Calculated properties

| Crystal | Space group | Method | Remark | Result |
|---|---|---|---|---|
| rhombohedral BaMgAu2 | R-3m | MACE-MPA-0 (machine-learned potential) | - | Hill shear modulus 18.82 GPa; Young's modulus (Voigt–Reuss–Hill average) 48.37 GPa; elastic tensor component C11 70.83 GPa; elastic tensor component C12 30.51 GPa; elastic tensor component C13 21.90 GPa; elastic tensor component C33 53.03 GPa |
| Pd3Au2Mg | Cmmm | EAM (force field) | doubtful: it relaxed to a cell whose proportions differ from the given one's by over 8% | Hill shear modulus 32.87 GPa; Young's modulus (Voigt–Reuss–Hill average) 91.34 GPa; highest Γ-point phonon frequency of the simulation cell 344.6 1/cm; Poisson's ratio from the Hill-averaged bulk and shear moduli 0.389; polycrystalline longitudinal sound velocity 3.820 km/s; polycrystalline shear wave velocity 1.627 km/s |
| Ta3Nb2Mo | Cmmm | PET-OMAD-S (machine-learned potential) | - | Hill shear modulus 33.44 GPa; Young's modulus (Voigt–Reuss–Hill average) 94.30 GPa; highest Γ-point phonon frequency of the simulation cell 203.9 1/cm; alloy formation enthalpy from the Cmmm parent compounds Nb5Mo and Ta5Mo -14.50 meV/atom; Poisson's ratio from the Hill-averaged bulk and shear moduli 0.410; polycrystalline longitudinal sound velocity 4.058 km/s |
| monoclinic TaNb3Pt4Si4 | Pm | PET-OMat-S (machine-learned potential) | - | Hill shear modulus 88.02 GPa; Young's modulus (Voigt–Reuss–Hill average) 232.4 GPa; highest Γ-point phonon frequency of the simulation cell 412.1 1/cm; alloy formation enthalpy from the Pnma parent compounds NbPtSi and TaPtSi -1.976 meV/atom; Poisson's ratio from the Hill-averaged bulk and shear moduli 0.320; polycrystalline longitudinal sound velocity 5.227 km/s |